Simulation summary

RbSn₂P₃O₁₂ [R3̄] was studied in r²SCAN, where its electron effective mass equals 0.52 m_e. AuAgSn3 [C2] (+1.5% uniaxial strain along [100]) was studied in GGA-PBE, where its density of states within about 0.2 eV of the Fermi level equals 0.366 states/eV per atom. Within GGA-PBEsol, SrBaRhO₄ [I4mm] (+1.2% biaxial strain in the (001) plane) is found to have a lattice constant a of 3.976 Å, a lattice constant c of 12.83 Å, a density of 6.416 g/cm³, a mean distance to the nearest neighbour of 2.158 Å, a shortest distance from Sr to its first shell of neighbours of 2.541 Å and a longest distance from Sr to its first shell of neighbours of 2.818 Å. Ge₃Si₃N₈ [P6̄] was studied in PET-OMAD-S (machine-learned potential) (remark: without LO-TO splitting), where its highest zone-center phonon equals 969 cm-1. Hf2CN [Pmmn] (-2.4% biaxial strain in the (100) plane) was studied in r²SCAN, where its density of states within about 0.2 eV of the Fermi level equals 0.198 states/eV per atom. MnCoPt [I4mm] (+1% biaxial strain in the (100) plane) was studied in SevenNet-0 (machine-learned potential), where its volume equals 13 Å³/atom. W₄MoCAs₄ [P3m1] was studied in PET-MAD-S 1.6 (machine-learned potential), where its volume equals 15 Å³/atom. Ru3Sb [Pm-3m] was studied in GGA-PBE, where its formation energy equals 0.3 eV/atom. In₂CS [P3m1] (+1% biaxial strain in the (0001) plane) was studied in PBEsol+D3(BJ), where its energy relative to the unstrained cell equals 2.321 meV/atom and its mean in-plane stress, positive in tension equals 1.823 GPa. CuGaW₂O₈ [P2] (-4.5% biaxial strain in the (001) plane) was studied in MACE-MPA-0 (machine-learned potential), where its energy relative to the unstrained cell equals 32.84 meV/atom and its mean in-plane stress, positive in tension equals -10.87 GPa. Within Tersoff (force field), Ge₇Si₃ [R3m] (at 1 GPa) is found to have a volume of 22 Å³/atom. BaTiO3 [Amm2] (+1.5% uniaxial strain along [010]) was studied in PET-OMat-S (machine-learned potential), where its energy relative to the unstrained cell equals 1.328 meV/atom and its uniaxial stress, positive in tension equals 2.030 GPa. GeSi₃O₈ [C2] (-1% uniaxial strain along [010]) was studied in HSE06@PBE, where its calculated smallest direct gap equals 6.748 eV. Within GGA-PBE, MgCd₃Zn₄O₈ [P3m1] (+2.25% biaxial strain in the (0001) plane, other dimensions held) is found to have a mean distance to the nearest neighbour of 2.054 Å, a shortest distance from Zn to its first shell of neighbours of 1.998 Å and a longest distance from Zn to its first shell of neighbours of 2.094 Å. Within GGA-PBEsol, PbZnSb4O12 [P-31m] is found to have a volume of 13 Å³/atom. beta-quartz silicon dioxide (+0.5% uniaxial strain along [0001]) was studied in r²SCAN, where its mean transverse strain equals -0.207 %. Within PET-OMat-S (machine-learned potential), In₅AlSb₆ [Cm] is found to have a formation energy of -0.1 eV/atom. K₂TeBrF₆ [Fm3̄m] was studied in optB88-vdW, where its calculated band gap equals 0.0 eV. Li₂Sr₃V₄O₁₃ [I4/mmm] was studied in r²SCAN, where its largest spin moment on one atom equals 0.760 μB. Within SCAN, sinoite (disilicon dinitride oxide) (at 4 GPa) is found to have a calculated band gap of 5.8 eV. AgGaSeTe [P-6m2] was studied in PBE+D3(BJ), where its density of states within about 0.2 eV of the Fermi level equals 0.345 states/eV per atom. Within GGA-PBE, Pt3Al [Pm-3m] is found to have a density of 16.92 g/cm³, a mean distance to the nearest neighbour of 2.770 Å, a lattice constant a of 3.917 Å and a mean distance from the Al site to its 12 nearest neighbours of 2.770 Å. In the lab, Pt3Al (Pm-3m) shows a = 3.876 Å (Cu3Au type). In the lab, Pt3Al (phase not stated) shows a density of 17.453 g/cm³ (X-ray). cubic strontium hafnium oxide [Pm3̄m] was studied in WC, where its calculated band gap equals 3.7 eV. In the lab, it shows a band gap of 6.1 eV (cubic perovskite). HgAg6Cl8 [Fm-3m] was studied in PET-OMat-S (machine-learned potential), where its lowest optical phonon at the zone centre (negative if imaginary) equals 26.55 cm⁻¹. PbSnF₂Br₂ [P4mm] was studied in LDA, where its calculated smallest direct gap equals 2.018 eV. TiSiO4 [Cmmm] (+0.8% uniaxial strain along [100]) was studied in HSE06, where its calculated smallest direct gap equals 2.648 eV. Hf₂SSe₃ [P3̄m1] (P-3m1 order with 25% unlike pairs) was studied in PET-OMat-S+D3(BJ) (machine-learned potential), where its shear modulus (Hill average) equals 27.43 GPa, its Young's modulus (Hill average) equals 66.65 GPa and its energy relative to the P3m1 order equals 0.102 meV/atom. Within HSE06@PBE, Pb₂GaTaN₄ [P4mm] (at 6 GPa) is found to have a calculated band gap of 1.0 eV. Within MACE-MPA-0 (machine-learned potential), MnCoF₂Cl₂ [Cmmm] is found to have a bulk modulus of 73 GPa. Within GGA-PBEsol, HfTi₂NbN₄ [P2/m] (at 12 GPa) is found to have a volume of 10 Å³/atom. YCuTi₂O₆ [Pmn2₁] was studied in SevenNet-0 (machine-learned potential), where its bulk modulus equals 104 GPa. Within PBE+U, Cs₂LiCr₃F₁₂ [R3̄m] is found to have a volume of 16 Å³/atom.